First-principles data

Calculations on Ni4PdAlAs (P4/mmm) with r2SCAN yield a DOS(EF) of 0.15 per eV per atom.

With r2SCAN, we obtain for RhPd2PtSn2 (No. 26) a DOS(EF) of 0.23 per eV per atom.